DFT results

HSE06 predicts that La on Zr's site next to Sr on Zr's site in monoclinic ZrO2 (P21/c) (remark: the host may rearrange around La_Zr–Sr_Zr(0); the host may rearrange around La_Zr–Sr_Zr(-1)) has an acceptor ionization energy (0/-) of 0.83 eV and a (0/-) acceptor level below the conduction band of 4.38 eV. r2SCAN with HSE06 band edges gives a fluorine-for-oxygen substitution in Sb2(SO4)3 (P21/c) (site 4e at 0.09 0.55 0.24) a (+/-) transition level above the valence band of 2.66 eV and a (+/-) transition level below the conduction band of 2.92 eV. r2SCAN+rVV10 with HSE06 band edges predicts that an antimony-for-tellurium substitution in alpha-GaGeTe has an acceptor ionization energy (0/-) of 0.03 eV and a (0/-) acceptor level below the conduction band of 0.87 eV. r2SCAN with HSE06 band edges predicts that a nitrogen-on-indium antisite in luzonite-type InGa3N4 (remark: further charges may be stable) has a (2+/+) double donor level above the valence band of 0.67 eV, a (2+/+) double donor level below the conduction band of 1.47 eV, a (+/0) donor level above the valence band of 2.05 eV and a donor ionization energy (+/0) of 0.09 eV.